Calculated properties

* rubidium yttrium fluoride (RbY3F10) (No. 186): r2SCAN meta-GGA mean net atomic charge of Rb from Bader analysis 0.92 e, mean net atomic charge of Y from Bader analysis 2.41 e, mean net atomic charge of F from Bader analysis -0.82 e
* Li4TiSe4 (I-42m): r2SCAN meta-GGA Ti–Se nearest-neighbor distance 2.38 angstrom, Li–Se nearest-neighbor distance 2.58 angstrom